First-principles data

r²SCAN+rVV10 gives C8H18N4O3 [C2/c] an energy of formation of -0.23 eV/atom.

r²SCAN+rVV10 predicts that monoclinic Sn4SbAsSe2 [#10] has a states at the Fermi level per eV per atom of its element (Se 4p) of 0.55.

DFT (r2SCAN) gives monoclinic MgP2O6 [#15] an electrons per atom (filled shells, P 3p) of 1.1, a band centre from the valence band top (filled shells, P 3p) of -5.68 eV, an electrons per atom (filled shells, O 2p) of 5.1 and a band centre from the valence band top (filled shells, O 2p) of -2.81 eV.

r²SCAN+U gives monoclinic TiCsP2O7 [#14] a mean Bader charge (Cs) of 0.91 e, a mean Bader charge (Ti) of 2.18 e, a mean Bader charge (P) of 3.88 e and a mean Bader charge (O) of -1.55 e.

r²SCAN shifted to the HSE06 gap gives Hf3O3N2 [Cm] an onset of direct absorption at 1 per μm of 4.80 eV, a calculated onset above band gap of 0.25 eV, an onset of direct absorption at 10 per μm of 4.89 eV, a direct absorption at 589 nm of 0.00 per μm and an efficiency of an ideal solar cell 0.5 μm thick by direct absorption of 0.0 %.

DFT (r2SCAN) predicts that orthorhombic Sn6Fe6Tb [#63] has a states at the Fermi level per eV per atom of its element (Tb 5d) of 0.52, a states at the Fermi level per eV per atom of its element (Fe 3d) of 0.47, a states at the Fermi level per eV per atom of its element (Sn 5s) of 0.033 and a states at the Fermi level per eV per atom of its element (Sn 5p) of 0.15.

DFT (r2SCAN) predicts that trigonal Ti6N [#162] has a field gradient Vzz (Ti) of -4.48 ×10²¹ V/m², a field gradient's asymmetry (Ti) of 0.27, a quadrupole coupling size (Ti) of 26.8 MHz, a highest NQR line (Ti) of 5.69 MHz, a field gradient Vzz (N) of -0.36 ×10²¹ V/m² and a field gradient's asymmetry (N) of 0.00.

DFT (r2SCAN) gives Ca5Sn3H [I4/mcm] a mean Bader basin volume (Ca) of 16.0 Å³, a mean Bader basin volume (Sn) of 51.6 Å³ and a mean Bader basin volume (H) of 14.2 Å³.

DFT (r2SCAN) predicts that SrPd7Sn2P2 [C2/m] has a states at the Fermi level of 0.39 per eV per atom.

DFT (r2SCAN) predicts that hexagonal In3Sc10Te3 [#189] has a mean Bader basin volume (Sc) of 14.7 Å³, a mean Bader basin volume (In) of 37.8 Å³ and a mean Bader basin volume (Te) of 36.6 Å³.

DFT (r2SCAN) predicts that hexagonal Al2Pt3Y [#194] has a permittivity at 633 nm (ε1) of -3.1 and a permittivity at 633 nm (ε2) of 11.

DFT (r2SCAN) predicts that Ta5Au [Cmmm] has an energy of formation of -0.03 eV/atom.

r²SCAN+rVV10 predicts that tetragonal EuSrCl4 [#123] has a quadrupole coupling size (Eu) of 4.08 MHz, a highest NQR line (Eu) of 1.23 MHz, a field gradient Vzz (Cl) of -0.27 ×10²¹ V/m², a field gradient's asymmetry (Cl) of 0.92, a quadrupole coupling size (Cl) of 0.525 MHz and a highest NQR line (Cl) of 0.297 MHz.

DFT (r2SCAN) predicts that monoclinic Au2Er7Te2 [#12] has an energy of formation of -0.97 eV/atom.

DFT (r2SCAN) predicts that tetragonal CoY4B14 [#128] has a reflectance (450 nm) of 36 %, a reflectance (550 nm) of 44 %, a reflectance (633 nm) of 44 % and a reflectance (650 nm) of 45 %.

DFT (r2SCAN) gives Ag6PdF12 [R-3] a plasma frequency of 0.75 eV, a rms Fermi velocity of 0.83 ×10⁵ m/s, a resistivity times mean free path of 79.6 ×10⁻¹⁶ Ω m², a lowest plasma frequency of 0.70 eV, a highest plasma frequency of 0.77 eV and a resistivity times mean free path along best axis of 74.1 ×10⁻¹⁶ Ω m².

r²SCAN shifted to the HSE06 gap predicts that orthorhombic Mo2InKO8 [#62] has a refractive index at long wavelengths of 1.90, an electronic permittivity of 3.61, a refractive index at 589 nm of 1.94, a birefringence at long wavelengths of 0.039, a birefringence at 589 nm of 0.041 and a Abbe number of 31.

DFT (r2SCAN) gives tetragonal Au2PdNi [#123] an energy of formation of 0.01 eV/atom.

r²SCAN+rVV10 predicts that monoclinic Bi2AuSr2 [#12] has a sunlight absorbed by an opaque piece of 56 %, a daylight through a 10 nm film of 27 %, a width of hyperbolic range of 0.00 eV and a mean interband ε2 from 800 to 2500 nm of 16.

DFT (r2SCAN) gives Cs3Ga4Al5 [I-4m2] a mean Bader basin volume (Cs) of 33.9 Å³, a mean Bader basin volume (Ga) of 29.5 Å³ and a mean Bader basin volume (Al) of 20.5 Å³.

DFT (r2SCAN) predicts that tetragonal GaSc [#123] has a states at the Fermi level per eV per atom of its element (Sc 3d) of 0.76, a states at the Fermi level per eV per atom of its element (Ga 4s) of 0.031 and a states at the Fermi level per eV per atom of its element (Ga 4p) of 0.20.

DFT (r2SCAN) predicts that Sr2Ag3In4Sn [P-4m2] has a reflectance (450 nm) of 57 %, a reflectance (550 nm) of 58 %, a reflectance (633 nm) of 56 % and a reflectance (650 nm) of 56 %.

r²SCAN+U shifted to the HSE06 gap predicts that double perovskite ReFeCa2O6 has a refractive index at long wavelengths of 3.15, an electronic permittivity of 9.90, a birefringence at long wavelengths of 0.254, a birefringence at 589 nm of 0.417, an onset of direct absorption at 1 per μm of 1.03 eV and a calculated onset above band gap of 0.17 eV.

DFT (r2SCAN) gives Ir2Zn6Ga [C2/m] a mean interband ε2 from 800 to 2500 nm of 30.

DFT (r2SCAN) predicts that ScHf4Ru5 [P4/mmm] has a mean Bader charge (Sc) of 1.53 e, a mean Bader charge (Hf) of 1.58 e and a mean Bader charge (Ru) of -1.57 e.

DFT (r2SCAN) gives tetragonal Ga2PdZr2 [#127] a calculated band gap of 0.00 eV.

DFT (r2SCAN) predicts that orthorhombic Ga3Zn5 [#65] (remark: elastically unstable) has an elastic constant (C11) of 149 GPa, an elastic constant (C12) of 47.7 GPa, an elastic constant (C13) of 45.6 GPa, an elastic constant (C22) of 143 GPa, an elastic constant (C23) of 43.5 GPa and an elastic constant (C33) of 140 GPa.

DFT (r2SCAN) predicts that tetragonal NiMgLa2Ca [#123] has a reflectance (450 nm) of 48 %, a reflectance (550 nm) of 59 %, a reflectance (633 nm) of 59 % and a reflectance (650 nm) of 58 %.

DFT (r2SCAN) gives tetragonal AlAgCa2 [#123] an electrons per atom (filled shells, Ag 4d) of 9.9, a band centre from the Fermi level (filled shells, Ag 4d) of -4.94 eV, an electrons per atom (filled shells, Al 3p) of 2.9 and a band centre from the Fermi level (filled shells, Al 3p) of -1.37 eV.

DFT (r2SCAN) predicts that monoclinic Sn3GaBa2 [#8] has a mean Bader charge (Ba) of 1.23 e, a mean Bader charge (Ga) of -0.48 e and a mean Bader charge (Sn) of -0.66 e.

r²SCAN+rVV10 gives rhombohedral PaFrAs2 [#166] a mean Bader charge (Fr) of 0.73 e, a mean Bader charge (Pa) of 1.91 e and a mean Bader charge (As) of -1.32 e.

r²SCAN+U+rVV10 predicts that hexagonal V2Tl3Br9 [#194] has a mean Bader basin volume (Tl) of 32.0 Å³, a mean Bader basin volume (V) of 10.1 Å³ and a mean Bader basin volume (Br) of 33.0 Å³.